Calculations on the (001) surface of Sr4MoO6 (C2/c) (ending in O over 2 Sr, from the bulk band edges) with r2SCAN+U yield an IP of 2.19 eV.
Calculations on the (010) surface of Bi3AlO6 (Cmc21) (ending in 2 O over O, from the bulk band edges) with HSE06 yield an IP of 6.77 eV.
Calculations on the (100) surface plane of Cs$_{2}$NaMnF$_{6}$ (C2/m) (outermost layer Cs, subsurface F and Cs, from the bulk band edges) with r2SCAN+U yield an IP of 4.65 eV.
With HSE06, we obtain for the (100) surface of Cu2In2O5 (Pna21) (ending in half a plane of O over Cu, In, half a plane of O, O, 2 O, In, Cu, Cu, In, 2 O, O, 2 O, In, Cu, Cu, In, 2 O and O, from the bulk band edges) an IP of 6.96 eV.
Calculations on the (010) surface plane of Ba(PF$_{6}$)F (P$\bar{1}$) (outermost layer F, subsurface F and Ba, from the bulk band edges) with HSE06 yield an IP of 9.28 eV.
With HSE06, we obtain for the (100) surface of clinopyroxene ZnSiO3 (C2/c) (ending in half a plane of Zn over 2 O, from the bulk band edges) an IP of 7.38 eV.
Calculations on the (100) surface plane of Zn$_{4}$OS$_{3}$ (P$\bar{4}$3m) (outermost layer half a plane of Zn, subsurface 2 S, from the bulk band edges) with r²SCAN yield an IP of 5.75 eV.
With r²SCAN, we obtain for the (101) surface of Sr2SiO3Cl2 (I4/m) (ending in Sr over OCl, from the bulk band edges) an IP of 6.13 eV.
Calculations on the (10-2) surface of Cs2Mn(SO4)2·6H2O (P21/c) (ending in H over H and H, from the bulk band edges) with HSE06 yield an IP of 5.88 eV.
With HSE06, we obtain for the (10$\bar{1}$) surface plane of AgOCN (P2$_{1}$/m) (outermost layer O, subsurface C, from the bulk band edges) an IP of 6.61 eV.
With HSE06, we obtain for the (001) surface plane of Mg$_{2}$Cd$_{3}$Se$_{5}$ (I$\bar{4}$m2) (outermost layer half a plane of Cd, subsurface Se, Mg, Se, Cd, Se and Mg, from the bulk band edges) an IP of 6.24 eV.
Calculations on the (111) surface of PtAs2 (Pa-3) (ending in 3 As over As, from the bulk band edges) with r²SCAN yield an IP of 5.21 eV.
With HSE06, we obtain for the (11$\bar{2}$0) surface plane of CsMnI$_{3}$ (P6$_{3}$/mmc) (outermost layer half a plane of I, subsurface CsMnI, from the bulk band edges) an IP of 6.36 eV.
Calculations on the (10$\bar{1}$1) surface plane of SrZnPdF$_{6}$ (P312) (outermost layer F, subsurface F and Pd, from the bulk band edges) with r²SCAN yield an IP of 6.75 eV.
Calculations on the (001) surface plane of Ag$_{2}$Al$_{2}$Te$_{3}$S (C2) (outermost layer Ag, subsurface Te, from the bulk band edges) with HSE06 yield an IP of 5.69 eV.
With HSE06, we obtain for the (010) surface plane of C$_{12}$H$_{10}$Eu$_{2}$O$_{16}$ (P$\bar{1}$) (outermost layer O, subsurface O and EuH, from the bulk band edges) an IP of 7.86 eV.